Ba2Sr3InAl5 (space group P-6m2, no. 187) by r2SCAN => average atomic basin volume of barium from Bader analysis 32.2 Å3, average atomic basin volume of strontium from Bader analysis 22.2 Å3, average atomic basin volume of indium from Bader analysis 60.4 Å3, average atomic basin volume of aluminum from Bader analysis 29.1 Å3